DFT results

| Formula | Symmetry | Functional | Density [g/cm³] | Cohesive energy [eV/atom] |
|---|---|---|---|---|
| Ba₃PBr₃ | P2₁/m, monoclinic | DFT (r2SCAN) | 4.10 | 4.05 |